DFT results

crystal & symmetry & method & result \\
\hline
BaCaF$_7$Ga & P2/c & DFT-r2SCAN & rms displacement along one axis at 0 K (Ba) 0.039 Å; rms displacement along one axis at 0 K (Ca) 0.047 Å; rms displacement along one axis at 0 K (Ga) 0.038 Å; rms displacement along one axis at 0 K (F) 0.065 Å \\
ordered Ba$_{0.75}$Ca$_{0.25}$Se & Cmmm & r2SCAN+rVV10 & rms displacement along one axis at 0 K (Ba) 0.039 Å; rms displacement along one axis at 0 K (Ca) 0.057 Å; rms displacement along one axis at 0 K (Se) 0.046 Å \\
germanium diiodide & P6$_3$mc & r2SCAN+rVV10 & rms displacement along one axis at 0 K (Ge) 0.057 Å; rms displacement along one axis at 0 K (I) 0.045 Å \\
B$_4$S$_7$Sr & Pmn2$_1$ & DFT-r2SCAN & rms displacement along one axis at 0 K (Sr) 0.049 Å; rms displacement along one axis at 0 K (B) 0.057 Å; rms displacement along one axis at 0 K (S) 0.047 Å \\
alpha-alane (aluminum hydride) & - & DFT-r2SCAN & rms displacement along one axis at 0 K (Al) 0.052 Å; rms displacement along one axis at 0 K (H) 0.135 Å \\
beta-sodium borohydride & P4$_2$/nmc & DFT-r2SCAN & rms displacement along one axis at 0 K (Na) 0.081 Å; rms displacement along one axis at 0 K (B) 0.083 Å; rms displacement along one axis at 0 K (H) 0.162 Å \\
Ga$_2$SSe$_2$ & I4$_1$md & r2SCAN+rVV10 & rms displacement along one axis at 0 K (Ga) 0.046 Å; rms displacement along one axis at 0 K (Se) 0.045 Å; rms displacement along one axis at 0 K (S) 0.067 Å \\
Bi$_2$ClO$_4$Pr & P4/mmm & DFT-r2SCAN & rms displacement along one axis at 0 K (Pr) 0.032 Å; rms displacement along one axis at 0 K (Bi) 0.031 Å; rms displacement along one axis at 0 K (O) 0.057 Å; rms displacement along one axis at 0 K (Cl) 0.068 Å \\